First-principles data

| formula | space group | case | functional | average electron effective mass [mₑ] |
|---|---|---|---|---|
| ordered W0.5Mo0.5O3 | P21/m | - | rev-vdW-DF2 | 0.51 |
| InB3N4 | P-43m | - | rSCAN | 0.82 |
| CaPbSe2 | R-3m | - | DFT-PBEsol | 0.20 |
| ordered In0.5Al0.5P | R3m | +1% biaxial strain in the (0001) plane | DFT-PBE | 0.11 |